First-principles data

Al3IrOs (No. 63), (001) slab by RPBE -> RPBE adsorption energy of CO -2.29 eV
InIrLa (No. 189), (11-21) slab by RPBE -> RPBE adsorption energy of CO -1.80 eV